Simulation summary

We ran r²SCAN+rVV10 on PaIBr3 (C2/m, monoclinic) and found that its heat of formation is -1.48 eV per atom.
When InZnPd2 (P4/mmm, tetragonal) is calculated with r²SCAN, the heat of formation is -0.55 eV per atom.
We ran r²SCAN on BaF3 (P21/m) and found that its heat of formation is -3.14 eV per atom.
We ran r²SCAN on Zn2AgLiF6 (C2/c, monoclinic) and found that its heat of formation is -2.33 eV per atom.
We ran r²SCAN on TaMgLaBaO6 (F-43m, cubic) and found that its heat of formation is -3.33 eV per atom.
When NpMgCa2O6 (P21/c, monoclinic) is calculated with r²SCAN, the heat of formation is -3.23 eV per atom.
We ran r²SCAN on Hf4N3 (C2/m, monoclinic) and found that its heat of formation is -1.63 eV per atom.
We ran r²SCAN on Y5Pt2Au2 (Cmce) and found that its heat of formation is -1.03 eV per atom.
We ran r²SCAN+rVV10 on Hg2Sb3Cl (C2/c, monoclinic) and found that its heat of formation is -0.23 eV per atom.
When Au2Sr8P (P-1, triclinic) is calculated with r²SCAN, the heat of formation is -0.54 eV per atom.
When FeLa4O8 (Cmmm, orthorhombic) is calculated with r²SCAN+U, the heat of formation is -3.21 eV per atom.
When EuCaCl4 (Cmmm, orthorhombic) is calculated with r²SCAN+rVV10, the heat of formation is -2.77 eV per atom.
We ran r²SCAN+rVV10 on Bi2PbMg2 (P-3m1, trigonal) and found that its heat of formation is -0.22 eV per atom.
We ran r²SCAN on Zn5YSr4 (P4/mmm, tetragonal) and found that its heat of formation is -0.20 eV per atom.
When ScTm2Na3O6 (C2/m, monoclinic) is calculated with r²SCAN, the heat of formation is -3.13 eV per atom.
We ran r²SCAN on WZrCdO6 (P42nm, tetragonal) and found that its heat of formation is -2.55 eV per atom.
When AuRuLa3 (Pnma, orthorhombic) is calculated with r²SCAN, the heat of formation is -0.56 eV per atom.
When Co5SrAs3 (Cmcm, orthorhombic) is calculated with r²SCAN, the heat of formation is -0.32 eV per atom.
When Cs2GeTeS2 (C2/m) is calculated with r²SCAN+rVV10, the heat of formation is -1.04 eV per atom.
When ReK3H8 (I-42m, tetragonal) is calculated with r²SCAN, the heat of formation is -0.33 eV per atom.
We ran r²SCAN on CaPtAl2 (Cmcm) and found that its heat of formation is -0.93 eV per atom.
When Al3CuSc6 (P21/m, monoclinic) is calculated with r²SCAN, the heat of formation is -0.33 eV per atom.
When PdNi6Ca3B2 (R-3m, rhombohedral) is calculated with r²SCAN, the heat of formation is -0.41 eV per atom.
We ran r²SCAN on Fe4V5P4 (I4/m, tetragonal) and found that its heat of formation is -0.64 eV per atom.
When CdAuCe (P-62m, hexagonal) is calculated with r²SCAN, the heat of formation is -0.67 eV per atom.
We ran r²SCAN on AcAs2O6Cl (C2/c, monoclinic) and found that its heat of formation is -1.95 eV per atom.
When AuCo3Zr8 (C222, orthorhombic) is calculated with r²SCAN, the heat of formation is -0.21 eV per atom.
We ran r²SCAN on TaInMg2O6 (R3, rhombohedral) and found that its heat of formation is -2.77 eV per atom.
When CaAu4In (Cmmm) is calculated with r²SCAN, the heat of formation is -0.45 eV per atom.
We ran r²SCAN+rVV10 on CdTl3Br6 (P21/c, monoclinic) and found that its heat of formation is -0.87 eV per atom.
When NpCs4S4 (I-42m, tetragonal) is calculated with r²SCAN+rVV10, the heat of formation is -1.49 eV per atom.
When La10Sb3Te3 (P-62m, hexagonal) is calculated with r²SCAN+rVV10, the heat of formation is -1.28 eV per atom.